rhombohedral Th2Fe7(0001) surface (space group R-3m, #166) | RPBE | ΔE_H (RPBE): -0.52 eV | energy of adsorption of OH (GGA-RPBE): -1.41 eV | RPBE adsorption energy of H relative to that of OH: 0.90 eV
Tl2CdTe2 (thallium cadmium telluride) (space group Ibam, #72), (010) facet | RPBE (remark: relaxed again to a volume 15% larger than its try's) | ΔE_H (RPBE): 1.63 eV
Fe3Co4Al intermetallic (space group P4/mmm, #123), (100) facet | RPBE | ΔE_H (RPBE): -0.55 eV | ΔE_N (RPBE): -0.50 eV | ΔE_H* − ΔE_N* (RPBE): -0.053 eV
TmMgIn intermetallic (space group P-62m, #189), (11-21) facet | RPBE | ΔE_H (RPBE): -0.80 eV
BaGa intermetallic (space group R-3m, #166), (0001) facet | RPBE | ΔE_H (RPBE): -0.53 eV | ΔE_O (RPBE): -1.87 eV | ΔE_H* − ΔE_O* (RPBE): 1.34 eV
CoNiGa2 intermetallic (space group P4/mmm, #123), (102) facet | RPBE | ΔE_H (RPBE): -0.16 eV
Sc2Zr2N3 (scandium zirconium nitride) (space group C2/m, #12), (31-1) facet | RPBE | ΔE_H (RPBE): -0.789 eV
W3MnB4 (tungsten manganese boride) (space group Pmm2, #25), (111) facet, slab: large | RPBE | ΔE_H (RPBE): -0.293 eV
NdMg2Ag intermetallic (space group Fm-3m, #225), (110) facet, slab: large | RPBE | ΔE_H (RPBE): -0.715 eV
Ba3Cr2MoO9 (space group P63/mmc), (11-20) surface, slab: large | RPBE | ΔE_H (RPBE): -0.333 eV
Zr5Ga2C3 (zirconium gallium carbide) (space group R-3m, #166), (0001) facet | RPBE | ΔE_H (RPBE): -1.199 eV
PdPt4 (space group Immm), (110) surface | RPBE | ΔE_H (RPBE): -0.43 eV | ΔE_S (RPBE): -1.564 eV | ΔE_H* − ΔE_S* (RPBE): 1.13 eV
Rh6SnSb (rhodium tin antimonide) (space group Fm-3m, #225), (111) facet | RPBE | ΔE_H (RPBE): -0.54 eV | ΔE_O (RPBE): 0.94 eV | ΔE_H* − ΔE_O* (RPBE): -1.48 eV
ZrS (space group P4/nmm), (001) surface | RPBE | ΔE_H (RPBE): 0.27 eV
CeRh3B2 (space group P6/mmm), (10-11) surface | RPBE | ΔE_H (RPBE): -0.93 eV | energy of adsorption of CO (GGA-RPBE): -1.799 eV | RPBE adsorption energy of H relative to that of CO: 0.86 eV
Ni20Zn3B6 (nickel zinc boride) (space group Fm-3m, #225), (111) facet | RPBE | ΔE_H (RPBE): -0.49 eV
Nb5Be2Sb (niobium beryllium antimonide) (space group I4/mcm, #140), (001) facet | RPBE | ΔE_H (RPBE): -0.94 eV | energy of adsorption of OH (GGA-RPBE): -1.95 eV | RPBE adsorption energy of H relative to that of OH: 1.01 eV
VMn3P4 (vanadium manganese phosphide) (space group Pm, #6), (10-1) facet, slab: large | RPBE | ΔE_H (RPBE): -0.49 eV | ΔE_Cl (RPBE): -1.45 eV | ΔE_H* − ΔE_Cl* (RPBE): 0.96 eV
VNi15Sn4 (space group P4/mmm), (115) surface | RPBE | ΔE_H (RPBE): -0.75 eV | energy of adsorption of OH (GGA-RPBE): -0.76 eV | RPBE adsorption energy of H relative to that of OH: 0.02 eV
Mg8Tl intermetallic (space group I4/mmm, #139), (301) facet | RPBE | ΔE_H (RPBE): -0.08 eV
TmNiSi2 (thulium nickel silicide) (space group Cmcm, #63), (131) facet | RPBE | ΔE_H (RPBE): -0.10 eV | ΔE_S (RPBE): -1.86 eV | ΔE_H* − ΔE_S* (RPBE): 1.76 eV
Cd3ZnS4 (cadmium zinc sulfide) (space group Pmn21, #31) | RPBE | ΔE_H (RPBE): 0.99 eV | energy of adsorption of H2O (GGA-RPBE): -0.42 eV | RPBE adsorption energy of H relative to that of H2O: 1.41 eV
La2Pd4GaGe3 (lanthanum palladium gallium germanide) (space group P-4m2, #115), (112) facet | RPBE | ΔE_H (RPBE): -0.08 eV
Zr2CuGe4 (space group Cmcm) | RPBE (remark: −0.44 eV on another face) | ΔE_H (RPBE): 0.22 eV